r2SCAN+rVV10 shifted to the HSE06 gap predicts that CaAtF (space group P4/nmm) has a refractive index at 589 nm (E ⊥ c) of 2.18 and an index of refraction along c at a wavelength of 589 nm of 2.03.
DFT-r2SCAN gives MgGaAl (space group F-43m) a reflectivity at 450 nm of 76 %, a reflectivity at 550 nm of 61 %, a reflectivity at 633 nm of 56 % and a reflectivity at 650 nm of 56 %.